Computed values

Compound & Functional & Remark & Vacancy formation energy of Ag [eV] & Formation energy of the Ag self-interstitial atom (SIA) [eV] \\
\hline
Ag self-diffusion along the Σ11 (113)[1-10] symmetric tilt grain boundary in fcc Ag & RPBE & the same calculation in r2SCAN missed its lab check & 0.58 & 1.52 \\